Formula; Symmetry; Functional; Result
KCO2N6; P-1; DFT (r2SCAN); "electron mass 2° off the [110] direction 2.0 mₑ; electron mass 18° off the [1−10] direction 3.4 mₑ; me* (6° from c*) 18 mₑ"
FrB₃H₈; No. 63; r²SCAN+rVV10 shifted to the HSE06 gap; "direct absorption onset at α = 1 μm⁻¹ 7.38 eV; calculated E_onset − Eg 0.27 eV; direct absorption onset at α = 10 μm⁻¹ 7.46 eV; linear absorption coefficient (direct transitions, 589 nm) 0.00 per μm; theoretical maximum power conversion efficiency of a 0.5 μm thick solar cell from direct absorption 0.0 %"